DFT results

Calculations on the CsAuTeSe2 (001) surface in #15 (14.5 Å film) with DFT (LDA) yield a theoretical Eg of 1.33 eV. With DFT-PBEsol, we obtain for Mg substituting for Pt (site 2 of 2) in FePt3 in P4/mmm (1 in 24) a substitutional energy of -0.91 eV. With DFT-PBEsol, we obtain for the (11-20) surface of La2CoRhO6 in R-3 (11.2 Å film) (remark: doubtful) a work function φ of 4.84 eV. With DFT (r2SCAN), we obtain for Y4P4TeSe3 in #8 a formation energy per atom of -1.52 eV atom⁻¹. With DFT (r2SCAN), we obtain for Y6AlSb2 in #189 a lattice parameter a of 8.239 Å, a unit cell dimension c of 4.366 Å, a crystal density of 5.202 g/cm^3, a mean nearest-neighbour distance of 3.129 Å and a closest atom–atom distance of 3.032 Å. With vdW-DF3-opt2, we obtain for Ti5In4Ga in #123 an electronic density of states near the Fermi level (within about 0.2 eV) of 0.829 states/eV per atom. With hybrid DFT (HSE06), we obtain for a neutral H interstitial in CaPt2Zn in C2/m (36-atom cell, from the pure elements) (remark: doubtful: it includes the strain energy of another functional's geometry) a formation energy of 0.13 eV. With PET-MAD-S 1.6 (machine-learned potential), we obtain for SrMgAg in #62 a formation energy per atom of -0.25 eV atom⁻¹. Calculations on a neutral As vacancy (V_As) (site 4 of 4) in Ga2Al3PAs4 in #160 (70-atom cell, from the pure elements) with DFT (r2SCAN) yield a formation energy of 4.27 eV. With GFN1-xTB (tight binding), we obtain for Al3Ga3NP3As2 in Pm a bulk modulus of 68 GPa. Calculations on a Fe atom occupying an Ir lattice site (Fe_Ir) (site 1 of 2) in Sc2Ir3Rh3B4 in #10 (1 in 6) with r2SCAN+rVV10 yield an electronic density of states near the Fermi level (within about 0.4 eV) of 0.358 states/eV per atom. Calculations on Y3PtGa3Sn2 in #189 with optB88-vdW (remark: doubtful: it includes the strain energy of another functional's geometry) yield a formation energy per atom of -0.70 eV atom⁻¹. With r2SCAN+rVV10+SOC, we obtain for the (110) surface of BaCd2 in Imma (8.8 Å film) an electronic density of states near the Fermi level (within about 0.2 eV) of 0.823 states/eV per atom. With HISS, we obtain for a neutral Fe-on-Ga antisite (Fe_Ga) in Fe6Ga2B in #157 (27-atom cell) an electronic density of states near the Fermi level (within about 0.4 eV) of 0.221 states/eV per atom, a spin polarisation near the Fermi level of -47.30 %, a cell spin magnetic moment of 51.67 Bohr magnetons and a highest spin magnetic moment among all atomic sites of 3.195 Bohr magnetons. With DFT (r2SCAN), we obtain for the L12 TiPt3 (311) surface (3.5 Å film) a surface energy γ of 2.31 J m⁻². With TASK, we obtain for Al4Sb3P in #215 a theoretical max. energy gap near EF of 1.772 eV and a theoretical energy gap between occupied and unoccupied states of 1.772 eV.